Within DFT (PBEsol), the (010) face of Hf$_3$Rh$_2$PdGaAl$_2$ in Amm2, #38 (6.2 Å film) is found to have an electronic density of states near the Fermi level (within about 0.2 eV) of 1.039 states/eV per atom.
The (100) face of AuCu$_2$NiSn$_2$ intermetallic in C2/m, #12 (19.5 Å film) was studied in r²SCAN+rVV10, where its electronic density of states near the Fermi level (within about 0.2 eV) equals 0.365 states/eV per atom.
Within vdW-DF-C09, the (010) surface of SrAg2InGa in Imm2 (4.5 Å film) is found to have an electronic density of states near the Fermi level (within about 0.2 eV) of 0.562 states/eV per atom.
The (100) surface of V4NiGa in Cmmm (9.8 Å film) was studied in r2SCAN meta-GGA, where its electronic density of states near the Fermi level (within about 0.2 eV) equals 0.979 states/eV per atom.
NiNbP$_2$ (nickel niobium phosphide) in P6$_3$/mmc, #194 was studied in DFT (PBEsol), where its electronic density of states near the Fermi level (within about 0.2 eV) equals 0.417 states/eV per atom, its Hill-averaged shear modulus G$_H$ equals 114.8 GPa, its VRH Young's modulus equals 288.4 GPa, its elastic modulus C$_{11}$ equals 308.5 GPa, its elastic modulus C$_{12}$ equals 137.8 GPa and its elastic modulus C$_{13}$ equals 125.8 GPa.
Within HSE06 hybrid DFT, Hf$_5$MnFe$_4$ intermetallic in P4/mmm, #123 (remark: doubtful: the run may have ended in a false, metastable or unconverged electronic or spin state) is found to have an electronic density of states near the Fermi level (within about 0.2 eV) of 0.179 states/eV per atom, a spin polarisation in the vicinity of the Fermi level of -35.39 % and a largest local spin magnetic moment μ$_{spin}$ of 1.055 μB.
The (101) surface of Ta5Nb4Pt in P4/mmm (9.6 Å film) was studied in vdW-DF-cx, where its electronic density of states near the Fermi level (within about 0.2 eV) equals 0.997 states/eV per atom.
SrRhCoAs$_2$ (strontium rhodium cobalt arsenide) in I$\bar{4}$m2, #119 was studied in HSE06 hybrid DFT, where its electronic density of states near the Fermi level (within about 0.2 eV) equals 0.309 states/eV per atom.